First-principles data

LaAl4 (I4/mmm), V_Al× (4-fold site), supercell of 25 atoms; GGA-PBEsol; density of states within about 0.4 eV of the Fermi level: 0.466 states/eV per atom
Ti3Pd5 (P4/mmm); AM05; density of states within about 0.4 eV of the Fermi level: 0.788 states/eV per atom
FeCo7Ni2 (P-1); r²SCAN; density of states within about 0.4 eV of the Fermi level: 0.858 states/eV per atom; spin polarisation near the Fermi level: -70.19 %; largest spin moment on one atom: 2.959 μB
Ta3B4 (Immm), Ru substituting for Ta (7-fold site), 1 in 15; HISS; density of states within about 0.4 eV of the Fermi level: 0.231 states/eV per atom
Ti4In2CO (P-3m1); r²SCAN; density of states within about 0.4 eV of the Fermi level: 0.530 states/eV per atom
CoGa2 (P21/m); optB88-vdW; density of states within about 0.4 eV of the Fermi level: 0.423 states/eV per atom
Sc6Ru5Ge (Immm), V_Sc× (next to 2 Ge, 6 Ru and 6 Sc), supercell of 24 atoms; r²SCAN; density of states within about 0.4 eV of the Fermi level: 0.517 states/eV per atom
Nb6WPt (I4/mmm), Nb_Pt×, supercell of 32 atoms; WC; density of states within about 0.4 eV of the Fermi level: 0.839 states/eV per atom
YScAgIn (F-43m), V_Sc×, supercell of 32 atoms; HSE; density of states within about 0.4 eV of the Fermi level: 0.488 states/eV per atom
HfZr9Ga6O2 (C2/m), middle dopant pair; HSE; density of states within about 0.4 eV of the Fermi level: 0.418 states/eV per atom
beta-cobalt monoaluminide, As_Al, As doping level: 25%; SCAN; density of states within about 0.4 eV of the Fermi level: 0.268 states/eV per atom; spin polarisation near the Fermi level: 41.76 %; net spin moment of the cell: 2.646 μB; largest spin moment on one atom: 0.750 μB
TiMoTe4 (P-3m1), As_Te (site 1 of 4), site fraction 1/24; vdW-DF3-opt1; density of states within about 0.4 eV of the Fermi level: 0.416 states/eV per atom
Ti2WMoS8 (Imm2), H_i×, supercell of 24 atoms; optPBE-vdW (remark: doubtful: the average over energy may be far from the value at the Fermi level itself, and can even change the other way); density of states within about 0.4 eV of the Fermi level: 0.282 states/eV per atom
ZrIrGa5 (P4/mmm), Ta substituting for Zr, 1 in 4; vdW-DF2; density of states within about 0.4 eV of the Fermi level: 0.412 states/eV per atom
inverse spinel NiFe2O4 (Imma), neutral O vacancy (next to 2 Fe and 2 Ni), 28-atom cell; GGA-PBEsol (remark: doubtful); density of states within about 0.4 eV of the Fermi level: 0.620 states/eV per atom; spin polarisation near the Fermi level: -75.37 %; net spin moment of the cell: 16 μB; largest spin moment on one atom: 3.243 μB
MoP2 (molybdenum diphosphide) (Cmc21), N_P (5-fold site), site fraction 1/24; r²SCAN; density of states within about 0.4 eV of the Fermi level: 0.179 states/eV per atom
Y3PtPd2In3 (P31m), neutral Pd vacancy, 27-atom cell; GGA-PBEsol; density of states within about 0.4 eV of the Fermi level: 0.663 states/eV per atom
Ba3Ag7In2 (R-3m); r²SCAN; density of states within about 0.4 eV of the Fermi level: 0.478 states/eV per atom; shear modulus (Hill average): 11.74 GPa; Young's modulus (Hill average): 32.01 GPa; Poisson's ratio (Hill average): 0.363; longitudinal speed of sound in a polycrystal: 2.694 km/s; transverse speed of sound in a polycrystal: 1.250 km/s
Zr3W3Al2C4 (P-3m1), V_Al×, supercell of 48 atoms; GGA-PBEsol; density of states within about 0.4 eV of the Fermi level: 0.408 states/eV per atom
WCr3 (P4/mmm); r²SCAN+rVV10 (remark: doubtful); density of states within about 0.4 eV of the Fermi level: 0.268 states/eV per atom; spin polarisation near the Fermi level: -20.18 %; largest spin moment on one atom: 2.527 μB
Ba2Pd3Ga4Sn (C222), V_Pd× (5-fold site), supercell of 30 atoms; HSE; density of states within about 0.4 eV of the Fermi level: 0.419 states/eV per atom
TaPdZn2 (P4/mmm), Pd_Ta×, supercell of 32 atoms; r²SCAN+SOC; density of states within about 0.4 eV of the Fermi level: 0.447 states/eV per atom
HfNbCuSi2 (C2/m), Ta_Nb, site fraction 1/6; GGA-PBEsol; density of states within about 0.4 eV of the Fermi level: 0.283 states/eV per atom
G-phase Ti6Co7Al16, Zn_Co (site 1 of 2), site fraction 1/7; rMS-RPBEl; density of states within about 0.4 eV of the Fermi level: 0.527 states/eV per atom
Hf4Ti3CN6 (R3m), Mo_Hf (site 4 of 4), Mo doping level: 25%; rev-vdW-DF2; density of states within about 0.4 eV of the Fermi level: 0.422 states/eV per atom
BaAu2GaGe (Cmme), Cu_Ga, site fraction 1/6; r²SCAN; density of states within about 0.4 eV of the Fermi level: 0.478 states/eV per atom
MgMo2Si2 (P4/mbm), W_Mo, site fraction 1/12; HSE; density of states within about 0.4 eV of the Fermi level: 0.082 states/eV per atom
Ta2Nb2Cr6CoNi (P2/m); BEEF-vdW (remark: doubtful: the cells may be in different spin or electronic states, so their differences needn't come from the stated change); density of states within about 0.4 eV of the Fermi level: 1.261 states/eV per atom
YFePd6 (P4/mmm), neutral Fe vacancy, 32-atom cell; r²SCAN; density of states within about 0.4 eV of the Fermi level: 0.719 states/eV per atom; spin polarisation near the Fermi level: -21.03 %; net spin moment of the cell: 13.89 μB; largest spin moment on one atom: 3.659 μB
kusachiite (bismuth cuprate), Pb_Bi, site fraction 1/8; GGA-PBEsol (remark: not the ground state; doubtful: the moment doesn't fit the electron count, so bands are partly filled on this k-mesh); density of states within about 0.4 eV of the Fermi level: 0.239 states/eV per atom; spin polarisation near the Fermi level: 34.43 %; net spin moment of the cell: 2.49 μB; largest spin moment on one atom: 0.390 μB
Pt3Ag (I4/mmm), Cd_Ag, site fraction 1/8; GGA-PBEsol; density of states within about 0.4 eV of the Fermi level: 1.066 states/eV per atom
Ti13Si3 (Pmm2), Ge substituting for Si (site 3 of 3), 1 in 6; GGA-PBEsol; density of states within about 0.4 eV of the Fermi level: 1.063 states/eV per atom